DFT results

When MgCd2Zn3O6 in Pm is calculated with MACE-MPA-0 (machine-learned potential), the formation energy is -1.50 eV/atom.

When the vanadium boride V₂B₃ in Cmcm is calculated with TPSS, the density of states within about 0.4 eV of the Fermi level is 0.388 states/eV per atom.

When K_Sr in orthorhombic SrCuO₂ (1 in 8) is calculated with GGA-PBEsol (remark: doubtful), the substitution energy is 2.91 eV.

We ran rev-vdW-DF2 on Se_S⁰ (site 4 of 5) in ordered W₀.₂₅Mo₀.₇₅S₁.₂₅Se₀.₇₅ in Cm (24-atom cell, from the pure elements) (remark: doubtful: it includes the strain energy of another functional's geometry) and found that its formation energy is 0.82 eV.

When V_Li⁰ (site 1 of 2) in lithium gallium aluminum oxide Li₃GaAl₂O₆ in C2/m (36-atom cell, from the pure elements) is calculated with GGA-PBE (remark: doubtful: it includes the strain energy of another functional's geometry), the formation energy is 4.79 eV.

When the (100) face of hafnium titanium carbide Hf₅TiC₆ in C2/m (4.8 Å film) is calculated with GGA-PBEsol, the density of states within about 0.2 eV of the Fermi level is 0.446 states/eV per atom.

When intermetallic Pt₃Hg in Pm-3m is calculated with DFT-LDA (remark: doubtful: it includes the strain energy of another functional's geometry), the formation energy is 0.05 eV/atom.

When a (110)-oriented film of cobalt silicide CoSi₂ (about 8 Å thick, with Cu for the outermost Si) is calculated with BLYP (remark: doubtful), the work function is 4.14 eV.

When Ti_Ta⁰ (15-fold site) in titanium tantalum silicide Ti₃Ta₂Si₃ in Ama2 (32-atom cell) is calculated with GGA-PBEsol, the mean outward shift of the defect site's first shell of neighbours is 0.000 Å and the largest shift of a host atom is 0.039 Å.

We ran HSE on ordered Cd₀.₅Zn₀.₅Te in P-4m2 and found that its theoretical widest gap near the Fermi level is 1.854 eV and its theoretical gap between filled and empty levels is 1.854 eV.

When V_La⁰ in lanthanum iridium silicide LaIrSi₃ in I4mm (25-atom cell, from the pure elements) is calculated with revTPSS (remark: doubtful: it includes the strain energy of another functional's geometry), the formation energy is 5.24 eV.

We ran GGA-PBE on GeSiN2O in Cm and found that its volume is 13.1 Å³/atom.

We ran GGA-PBEsol on bcc Fe in Im-3m and found that its density of states within about 0.4 eV of the Fermi level is 0.929 states/eV per atom, its spin polarisation near the Fermi level is 35.76 % and its largest spin moment on one atom is 2.127 μB. Experiment gives Fe (Im-3m) an ordered moment of 2.18 μB (for Fe, spin moment, 3d plus 4s, neutron diffraction).

We ran r²SCAN on Ti_Sb⁰ in half-Heusler TiCoSb (24-atom cell) (remark: doubtful) and found that its net spin moment of the cell is 1 μB.

We ran MACE-MPA-0 (machine-learned potential) on Al substituting for In in wurtzite InN in P63mc (1 in 18) and found that its substitution energy is -2.65 eV.

When the platinum palladium silicide PtPd₅Si₃ in Amm2 is calculated with GGA-PBEsol, the bulk modulus is 209 GPa.

When a sheet of Hf3SSe3Te2 in Cm (2 layers) is calculated with PBE+D3(BJ), the work function is 4.92 eV.

When a (110)-oriented film of cobalt silicide CoSi (about 10 Å thick, with Ni for the outermost Co) is calculated with GGA-PBE, the mean distance to the nearest neighbour is 2.385 Å, the height between the outermost atoms is 8.075 Å and the distance from a replaced site to the nearest atom of the rest of the film is 2.363 Å.

We ran HSE on a neutral In vacancy in Y3InN4 in R-3m (under +1.2% of biaxial strain in the (0001) plane ({111} on the underlying cubic axes), 32-atom cell) and found that its theoretical widest gap near the Fermi level is 1.520 eV, its theoretical gap between filled and empty levels is 0.000 eV and its largest spin moment on one atom is 0.348 μB.

When Cr_Re in titanium rhenium boride Ti₂ReB₂ in P4/mbm (1 in 6) is calculated with GGA-PBEsol, the substitution energy is 0.85 eV.

When a 2D sheet of ordered InSe₀.₆₂₅S₀.₃₇₅ in Cm (2 layers) is calculated with PBE+D3(BJ), the mean distance to the nearest neighbour is 2.586 Å, the height between the outermost atoms is 13.72 Å and the mean spacing of the layers is 8.251 Å.

When Pb substituting for Al in LuAl3 in P63/mmc (1 in 18) is calculated with r²SCAN, the substitution energy is 1.12 eV.

When Hᵢ⁰ in hexagonal close-packed Zr (36-atom cell, from the pure elements) is calculated with MACE-MPA-0 (machine-learned potential), the formation energy is -0.57 eV.

When the (11-20) face of indium sulfide In₂S₃ in R-3 (9.7 Å film) is calculated with DFT-LDA, the mean distance to the nearest neighbour is 2.455 Å, the distance between the film's outermost nuclei is 9.559 Å and the shortest distance between two atoms is 2.359 Å.